First-principles data

When Mg3ScAg4 (No. 229) is calculated with DFT-PBEsol (remark: doubtful: it includes the strain energy of another functional's geometry), the energy of formation is -0.21 eV per atom. We ran rev-vdW-DF2 on MnCoNi2 (No. 47) (remark: doubtful: it includes the strain energy of another functional's geometry) and found that its energy of formation is 0.01 eV per atom. We ran DFT-PBEsol on HfTiN2 (P4/mmm) and found that its energy of formation is -1.92 eV per atom. We ran DFT (LDA) on Hf3SnO8 (No. 25) and found that its energy of formation is -3.46 eV per atom. When NbRh3 (Pm-3m) is calculated with DFT-PBEsol, the energy of formation is -0.55 eV per atom. When SrHfC4 (No. 12) is calculated with PET-OMat-S (machine-learned potential), the energy of formation is -0.01 eV per atom. As measured, SiC (phase not stated) has a formation enthalpy of -65.3 kJ/mol (298 K). When 24R-silicon carbide (No. 160) is calculated with DFT-r2SCAN (remark: doubtful: it includes the strain energy of another functional's geometry), the energy of formation is -0.36 eV per atom. We ran DFT-r2SCAN on W2GeSi3 (No. 8) and found that its energy of formation is -0.18 eV per atom.